ZrHf2B6 (R-3m) by PET-OMAD-S (machine-learned potential) → shear modulus (Hill average) 207.5 GPa, Young's modulus (Hill average) 477.5 GPa, highest zone-centre vibration of the computed cell 756.4 cm⁻¹, energy of mixing from HfB2 and ZrB2 in the P6/mmm structure -0.250 meV/atom, Poisson's ratio (Hill average) 0.151, longitudinal speed of sound in a polycrystal 7.252 km/s
ZrSiC2 (P63mc) by GGA-PBEsol (remark: without LO-TO splitting) → highest zone-center phonon 799 cm⁻¹